Simulation summary

Mg₂Ga₂AlVS₆Se₂ (space group Cm) by WC -> photon energy at which the absorption coefficient reaches 10 μm⁻¹ 2.522 eV, reflectance R at λ = 589 nm 23.53 %, refractive index at 589 nm 2.882, Im(ñ) at 589 nm 0.079, refractive index at 193 nm 2.140, Im(ñ) at 193 nm 1.754
zirconium selenide ZrSe (space group I4₁md) by HSE06 -> photon energy at which the absorption coefficient reaches 10 μm⁻¹ 0.212 eV, reflectance R at λ = 589 nm 48.26 %, refractive index at 589 nm 3.235, refractive index at 193 nm 2.571, Im(ñ) at 193 nm 2.200